DFT results

Compound, Symmetry, Case, Functional, Remark, Result
NbMoS4, P-6m2, under uniaxial strain of +1% in the [11-20] direction, r2SCAN, -, density of states N(E) averaged over approximately EF ± 0.2 eV 0.422 states/eV per atom
In, I4/mmm, -, rSCAN, -, density of states N(E) averaged over approximately EF ± 0.2 eV 0.417 states/eV per atom; average Fermi velocity 15.94 10⁵ m/s
CsBaSb4, Pm, -1% equibiaxial strain in (100), PBE+D3, -, density of states N(E) averaged over approximately EF ± 0.2 eV 0.286 states/eV per atom
Ba2RuTaO6, Fm-3m, -, PBE, -, density of states N(E) averaged over approximately EF ± 0.2 eV 0.357 states/eV per atom; spin polarisation near the Fermi level -89.29 %; largest atomic spin magnetic moment 0.773 Bohr magnetons
Mn3FeSi4, R3, -, LDA, -, density of states N(E) averaged over approximately EF ± 0.2 eV 0.757 states/eV per atom; spin polarisation near the Fermi level -41.26 %; largest atomic spin magnetic moment 0.908 Bohr magnetons
TaSi, Cmmm, -, PBEsol, -, density of states N(E) averaged over approximately EF ± 0.2 eV 0.405 states/eV per atom; average Fermi velocity 8.426 10⁵ m/s
FePtNi, P3m1, "(0001) plane strained biaxially by +3%, remaining dimensions unchanged", optB86b-vdW, -, density of states N(E) averaged over approximately EF ± 0.2 eV 0.997 states/eV per atom; average Fermi velocity 3.524 10⁵ m/s; spin polarisation near the Fermi level -61.70 %; largest atomic spin magnetic moment 2.868 Bohr magnetons; strain energy per atom 33.99 meV/atom; mean in-plane normal stress in the tension-positive convention 12.89 GPa
ZrSi4C3Ge2, P3m1, -, SCAN, doubtful, density of states N(E) averaged over approximately EF ± 0.2 eV 0.254 states/eV per atom
ZrMoN2, P-6m2, -, PBEsol, -, density of states N(E) averaged over approximately EF ± 0.2 eV 0.534 states/eV per atom; average Fermi velocity 2.590 10⁵ m/s
ZrTiGeSi3, C2, -, revPBE, -, density of states N(E) averaged over approximately EF ± 0.2 eV 0.361 states/eV per atom
CSi5, I-4m2, sheared by +2.25% between the [100] and [001] axes, PBE, -, density of states N(E) averaged over approximately EF ± 0.2 eV 0.057 states/eV per atom
TaNbN2, Pmm2, -, WC, -, density of states N(E) averaged over approximately EF ± 0.2 eV 0.066 states/eV per atom